{"compound": "am-InGaZnO4", "system": "O atom (bonded to 1 In and 2 Ga; 2.63 Å from the defect) at an O vacancy (charge +2; the missing O was bonded to 2 Ga and 1 Zn; nearest metals Zn at 1.6 Å, Ga at 2.3 Å, Ga at 2.3 Å, Ga at 2.6 Å and Ga at 3.2 Å)", "method": "r2SCAN meta-GGA", "remark": "not checked against measurements; a learned potential made the glass; without the cell's charged background, about 0.2 eV higher per unit of positive charge; with the core hole its sign may differ", "O 1s binding energy shift in the initial-state approximation, relative to the O mean in the pristine film [eV]": 0.43, "O 1s BE shift (initial state only, same atom, defective minus pristine) [eV]": 0.33}